{"formula": "the gas-phase dissociation SiH → Si + H", "xc": "B2GP-PLYP-D3(BJ)//ωB97X-D3(BJ)", "remark": "not checked against measurements", "ΔE_diss(0 K) [eV]": 2.99}
{"formula": "gas-phase dissociation AcOMe → CH3OCO + CH3", "case": "parent molecule: methyl acetate", "xc": "ωB97M-V//ωB97X-D3(BJ)", "remark": "not checked against measurements", "ΔE_diss(0 K) [eV]": 4.07}
{"formula": "the gas-phase dissociation APTES → Si(OEt)3 + NH2CH2CH2CH2", "case": "parent molecule: (3-aminopropyl)triethoxysilane", "xc": "r2SCAN-D4//ωB97X-D3(BJ)", "remark": "not checked against measurements", "ΔE_diss(0 K) [eV]": 3.66}
{"formula": "the gas-phase dissociation Mo(NtBu)2 → Mo(NtBu) + NtBu", "xc": "ωB97M-V//ωB97X-D3(BJ)", "remark": "not checked against measurements; a ground state's spin is unsure", "ΔE_diss(0 K) [eV]": 4.54}
{"formula": "the gas-phase dissociation AsH2I → AsH2 + I", "xc": "PBE0-D3(BJ)//ωB97X-D3(BJ)", "remark": "not checked against measurements", "ΔE_diss(0 K) [eV]": 2.11}
{"formula": "the gas-phase dissociation Rh(EtCp)(CO)2 → Rh(EtCp)(CO) + CO", "xc": "ωB97M-V//ωB97X-D3(BJ)", "remark": "not checked against measurements; far from the other functionals; a ground state's spin is unsure", "ΔE_diss(0 K) [eV]": 2.10}
{"formula": "gas-phase dissociation AlMe(NMe3) → AlMe + NMe3", "xc": "CCSD(T)//ωB97X-D3(BJ)", "remark": "not checked against measurements", "ΔE_diss(0 K) [eV]": 0.59}
{"formula": "gas-phase Nb(O)H2 fragmenting into Nb(O)H and atomic hydrogen", "xc": "PBE0-D3(BJ)//ωB97X-D3(BJ)", "remark": "not checked against measurements", "ΔE_diss(0 K) [eV]": 2.76}